DFT results

Compound & Case & Theory & Result \\
\hline
GaTe & sheet & r²SCAN & mean in-plane Young's modulus of the sheet 64.17 N/m \\
YOCl & isolated sheet & PBE & mean in-plane Young's modulus of the sheet 109.7 N/m \\
ZrSnS4 & isolated sheet & optB88-vdW & mean in-plane Young's modulus of the sheet 58.90 N/m \\
Mo2S3Se & isolated sheet & GFN1-xTB (tight binding) & mean in-plane Young's modulus of the sheet 77.83 N/m \\
Si & isolated sheet & PET-OMat-S (machine-learned potential) & mean in-plane Young's modulus of the sheet 66.30 N/m \\
VS2 & isolated sheet & PBEsol & mean in-plane Young's modulus of the sheet 97.50 N/m; largest spin moment on one atom 0.532 μB \\
ZnGa2S4 & isolated sheet & PBEsol & mean in-plane Young's modulus of the sheet 117.4 N/m \\
WS2 & isolated sheet & r²SCAN & mean in-plane Young's modulus of the sheet 148.2 N/m \\
CdCl2 & isolated sheet & PBEsol & mean in-plane Young's modulus of the sheet 26.81 N/m \\
In2SeS & isolated sheet & PW91 & mean in-plane Young's modulus of the sheet 50.82 N/m \\
ScSnSbTe4 & sheet & MACE-MPA-0 (machine-learned potential) & mean in-plane Young's modulus of the sheet 60.50 N/m \\
WSeS & isolated sheet & PBE & mean in-plane Young's modulus of the sheet 126.7 N/m \\